Task: estimate the rev-vdW-DF2 result for the reaction Ru(cymene)(chd)(g) + 5 H2(g) → Ru(s) + 8 C2H4(g) (chd: 1,3-cyclohexadiene, cymene: p-cymene) (remark: this method missed its lab check, putting depositions too far uphill).
Answer: electronic reaction energy 2.96 eV, reaction free energy with each gas at 1 bar (200 °C) 0.70 eV, reaction free energy with each gas at 1 bar (300 °C) 0.15 eV and reaction free energy with each gas at 1 bar (400 °C) -0.38 eV